RPBE//r²SCAN+rVV10 predicts that the reaction WF6 → WF5* + F* (dissociative adsorption) on bare InAs(110) surface (1.57 nm² surface cell) (remark: r2SCAN+rVV10 missed its lab check on barriers) has an activation barrier (from the adsorbed state) of 0.83 eV, a transition-state energy (relative to the separated reactants) of 1.33 eV, a reverse barrier of 0.65 eV and an overall barrier (largest rise from any state to a later one) of 1.33 eV.
r²SCAN+rVV10 predicts that the etch step (*GeH)(*Si)2Si(OH) + HF(g) + H2O(g) → (*GeH)(*Si)SiF(OH) + *SiH + H2O(g) (HF breaking the Si-Si back bond, with H2O as the proton's relay) on Si0.5Ge0.5(100) surface with OH on the Si atom and H on the Ge atom of every dimer, on alternating sides of the dimer row (Si site with initial bond lengths Si–O 1.66 Å, Si–Si 2.35 and 2.36 Å, Si–Ge 2.47 Å, cleavage of the 2.35 Å bond, 1.22 nm² surface cell) (remark: this method missed its lab check on barriers; one random arrangement of the alloy; other bonds change too) has an activation barrier (from the adsorbed state) of 1.49 eV, a transition-state energy (relative to the separated reactants) of 0.15 eV, a reverse barrier (from the adsorbed products) of 1.47 eV and an overall barrier (largest rise from any state to a later one, desorption included) of 1.49 eV.
RPBE//r²SCAN+rVV10 predicts that the etch step COF2(g) → COF (on 1 As) + F (on 1 Ga) (COF2 breaking its C-F bond) on bare (110) surface of GaAs (1.35 nm² surface cell) (remark: not checked against measurements; the path starts from an adduct; the saddle covers only a later part of the step) has an activation barrier (from the adsorbed state) of 0.32 eV, a transition-state energy (relative to the separated reactants) of 0.46 eV and an overall barrier (largest rise from any state to a later one) of 0.46 eV.
HSE06-D3(BJ)//r²SCAN+rVV10 with a CCSD(T) cluster correction gives the reaction O-BH2* + H2O → O-BH(OH)* + H2 (co-reactant's ligand exchange; following O-H* + BH3 → O-BH2* + H2; the grafted B is bonded to one O of the surface) on α-cristobalite SiO2(101) at a hydroxyl coverage of 4.9 nm⁻² (one OH per silanol Si) (1.63 nm² supercell) (remark: r2SCAN+rVV10 missed its lab check on barriers) an activation barrier (from the adsorbed state) of 1.03 eV, a transition-state energy (relative to the separated reactants) of 0.21 eV and a reverse barrier (from the adsorbed products) of 1.57 eV.
r²SCAN+rVV10 gives the reaction SbH3(g) → SbH2* + H* (dissociative adsorption; SbH2 goes to the Ga atom and H to the Sb atom) at two bonded surface atoms (bare Ga and bare Sb) on clean GaSb (110) (1.58 nm² surface cell) (remark: this method missed its lab check on barriers) an activation barrier (from the adsorbed state) of 0.81 eV, a transition-state energy (relative to the separated reactants) of 0.18 eV and a reverse barrier of 0.59 eV.
rev-vdW-DF2//r²SCAN+rVV10 predicts that the reaction WF6 → WF5* + F* (dissociative adsorption) on bare a-InGaZnO4 (1.16 nm² supercell) (remark: r2SCAN+rVV10 missed its lab check on barriers; a lower path may exist; one patch of a glass that a learned potential made; other bonds change too) has an activation barrier (from the start of the path) of 0.16 eV, a transition-state energy (relative to the separated reactants) of -1.73 eV and a reverse barrier of 0.34 eV.
RPBE//r²SCAN+rVV10 predicts that the reaction O-H* + VO(OiPr)3 → O-VO(OiPr)2* + iPrOH (first ligand exchange) on hydroxylated (0001) surface of α-Al2O3 with a bridging OH density of 15.3 nm⁻² (1.37 nm² surface cell) (remark: r2SCAN+rVV10 missed its lab check on barriers) has an activation barrier (from the adsorbed state) of 1.32 eV, a transition-state energy (relative to the separated reactants) of 1.94 eV, a reverse barrier (from the adsorbed products) of 0.57 eV and an overall barrier (largest rise from any state to a later one, desorption included) of 1.94 eV.
r²SCAN+rVV10 predicts that the etch step Br2(g) → Br and Br, at the surface (Br2 breaking its Br-Br bond) on clean hexagonal La2O3(0001) (1.20 nm² surface cell) (remark: not checked against measurements; a lower path may exist; no saddle was found) has an activation barrier (from the adsorbed state) of 0.11 eV.
ωB97M-V//r²SCAN+rVV10 gives the reaction NH3(g) + CH3* → NH2* + CH4(g) (exchange with a surface group; the molecule's H atom bonds to the surface group's C atom, and the rest of the molecule stays on the surface) at a surface Ga atom on otherwise H-capped GaN(0001) (in-plane strain ε = −1.5%) (3/4 ML H, with an H-terminated Ga neighbour, 1.02 nm² supercell) (remark: not checked against measurements) an activation barrier (from the adsorbed state) of 1.68 eV, a transition-state energy (relative to the separated reactants) of -0.30 eV and a reverse barrier (from the adsorbed products) of 0.36 eV.
rev-vdW-DF2//r²SCAN+rVV10 gives the etch step *TiCl2 + *O + HF(g) + HF(g) → *TiCl2-F + *O-H + HF(g), where F is shared with Ti (HF splitting its H-F bond over TiCl2 and O, with a second HF as the proton's relay) on chlorinated rutile TiO2(110) surface with 2.6 terminal and 2.6 bridging Cl atoms per nm² (initial bonds (Å) of one Ti at the site: O 1.83, O 1.84, O 1.96, O 2.01, Cl 2.47, Cl 2.50, cell area (nm²): 1.15) (remark: not checked against measurements; a barrierless path may exist; a higher saddle may lie on the way; includes the strain of a crowded layer; sensitive to the slab's thickness; the barrier may be largely the molecule's release from another site; the saddle covers only a later part of the step) an activation barrier (from the adsorbed state) of 1.48 eV and a transition-state energy (relative to the separated reactants) of -0.11 eV.
HSE06-D3(BJ)//r²SCAN+rVV10 predicts that the etch step (*Ge)2GeF2 + F(g) → (*Ge)GeF3 + *Ge• (F• breaking the Ge-Ge back bond; once the site has reacted with 1 F2) on Ge(100)-(2×1):F with one F on each dimer atom (1.28 nm² surface cell) (remark: this method missed its lab check on barriers; a barrierless path may exist; any barrier to the etchant's arrival is left out; its electronic state is in doubt; no saddle was found; semilocal DFT tends to lower or remove radicals' barriers) has an activation barrier (from the start of the path) of -0.13 eV and an overall barrier (largest rise from any state to a later one) of 0.00 eV.
r²SCAN+rVV10 predicts that the etch step *Al + *NH2 + HCl(g) → *Al-Cl + NH3(g) (HCl turning NH2 into NH3; once the site has reacted with 1 HCl) on AlN(10-10), with one OH on each top Al and one H on each top N (0.93 nm² cell) (remark: not checked against measurements; a barrierless path may exist; includes the relief of any strain from the step before; the path doesn't form the gaseous product; the surface is metastable, as it has a lower form) has an activation barrier (from the adsorbed state) of 3.01 eV and a transition-state energy (relative to the separated reactants) of 2.52 eV.
rev-vdW-DF2//r²SCAN+rVV10 predicts that the reaction InMe3 → InMe2* + Me* (dissociative adsorption) on clean monoclinic WO3(001) (1.08 nm² surface cell) (remark: r2SCAN+rVV10 missed its lab check on barriers; a higher saddle may lie on the way; a lower path may exist; the saddle covers only a later part of the step) has an activation barrier (from the start of the path) of 0.30 eV, a transition-state energy (relative to the separated reactants) of -0.48 eV and an overall barrier (largest rise from any state to a later one) of 0.30 eV.
rev-vdW-DF2 on r²SCAN+rVV10 geometries gives the reaction As-Se + HCl → As-Cl + H-Se of one molecule with one As-Se bond in amorphous As2Se3 (mean over 3 typical bonds) (remark: barely checked against measurements; a learned potential made the glass; probably about 0.2 eV too low, to judge by coupled cluster on molecules; many such bonds gave no path; at some sites a higher saddle may lie on the way) an activation barrier (from the molecule's lowest state beside the bond) of 0.43 eV.
r²SCAN+rVV10 gives the etch step (*Si)2SiCl2 + F(g) → (*Si)SiCl2F + *Si• (F• breaking the Si-Si back bond; once the site has reacted with 1 Cl2) on Si(111) with one Cl bonded to every outermost Si atom (1.15 nm² surface cell) (remark: this method missed its lab check on barriers; an adsorbed atom starts beneath the surface; includes the strain of a crowded layer; no saddle was found; semilocal DFT tends to lower or remove radicals' barriers; the barrier from the intact adsorbed state is unknown) an activation barrier (from the start of the path) of 0.00 eV.
rev-vdW-DF2//r²SCAN+rVV10 predicts that the etch step (*C)2CH2 + H(g) → (*C)CH3 + *C• (H• breaking the C-C back bond; once the site has reacted with 1 H2) on H-terminated diamond(100)-(2×1) with one H per dimer atom (1.01 nm² surface cell) (remark: r2SCAN+rVV10 missed its lab check on barriers; semilocal DFT tends to lower or remove radicals' barriers) has an activation barrier (from the adsorbed state) of 1.30 eV, a transition-state energy (relative to the separated reactants) of 1.20 eV, a reverse barrier of 1.24 eV and an overall barrier (largest rise from any state to a later one) of 1.30 eV.
r²SCAN+rVV10 predicts that the etch step *RuCl2 + *Cl → RuCl3(g) (the Ru is an adatom, and takes Cl from the terrace) on Cl-covered RuAl(110) (1.0 Cl/nm² on the terrace) (1.00 nm² surface cell) (remark: not checked against measurements; its electronic state is in doubt; r2SCAN+rVV10's magnetism here may be an artefact) has an activation barrier of 0.79 eV and a reverse barrier (from an intermediate) of 0.15 eV.
r²SCAN+rVV10 gives the reaction GeH4(g) → GeH3* + H* (dissociative adsorption; GeH3 goes to the C atom and H to the Si atom) at two bonded surface atoms (bare Si and bare C) on otherwise H-terminated 4H-SiC(11-20) (1.07 nm² supercell) (remark: this method missed its lab check on barriers) an activation barrier (from the adsorbed state) of 0.27 eV, a transition-state energy (relative to the separated reactants) of -0.15 eV, a reverse barrier of 2.39 eV and an overall barrier (largest rise from any state to a later one) of 0.27 eV.
r²SCAN+rVV10 predicts that the reaction N-H* + HfCl4 → N-HfCl3* + HCl (first ligand exchange) on β-Si3N4(0001) with mixed NH2 (6.0 per nm²) and NH (6.0 per nm²) termination (1.50 nm² surface cell) (remark: this method missed its lab check on barriers; a higher saddle may lie on the way; a lower path may exist) has an activation barrier (from the adsorbed state) of 0.90 eV.
r²SCAN+rVV10 gives the reaction CH3* + H* → CH4(g) (recombinative desorption) at two bonded surface atoms (Al-CH3 and As-H) on otherwise clean GaAs(110) surface (1.35 nm² surface cell) (remark: this method missed its lab check on barriers; a higher saddle may lie on the way) an activation barrier of 1.42 eV and a reverse barrier (from the adsorbed products) of 1.50 eV.
RPBE//r²SCAN+rVV10 predicts that the reaction F* + H* → HF(g) (recombinative desorption) at the two atoms of one dimer (Ge-F and Sn-H) on Ge(001)-(2×1) with all other surface sites capped by Cl (2.56 nm² surface cell) (remark: r2SCAN+rVV10 missed its lab check on barriers) has an activation barrier of 1.51 eV and a reverse barrier (from the adsorbed products) of 1.25 eV.
r²SCAN+rVV10 predicts that the reaction TiCl3* → TiCl2* + Cl* (further dissociation; following TiCl4 → TiCl3* + Cl*; the grafted Ti is bonded to seven Co of the surface) on clean cobalt (0001) surface (0.84 nm² surface cell) (remark: not checked against measurements) has an activation barrier of 0.49 eV and a reverse barrier of 0.15 eV.
HSE06-D3(BJ)//r²SCAN+rVV10 predicts that the etch step NF3(g) → F (on 1 Zn) + F (on 2 Zn) + NF (on 1 O), with the surface's Zn-O formed, and Zn-O parted (NF3 breaking its N-F bond) on adsorbate-free wurtzite-type ZnO(10-10) (1.34 nm² surface cell) (remark: not checked against measurements; a lower path may exist) has an activation barrier (from the adsorbed state) of 0.75 eV, a transition-state energy (relative to the separated reactants) of 0.45 eV, a reverse barrier of 3.10 eV and an overall barrier (largest rise from any state to a later one) of 0.75 eV.
r²SCAN+rVV10 predicts that the reaction CoCp(CO)2 → Co(C5H5)(CO)* + CO (neutral ligand's displacement) on hydroxylated monoclinic HfO2(-111), with 2.3 terminal OH and 2.3 bridging OH per nm² (1.31 nm² cell) (remark: not checked against measurements; a spin crossing wasn't calculated; its electronic state is in doubt; the barrier may be largely the molecule's release from another site) has an activation barrier (from the adsorbed state) of 1.39 eV, a transition-state energy (relative to the separated reactants) of 0.33 eV and a reverse barrier (from the adsorbed products) of 0.29 eV.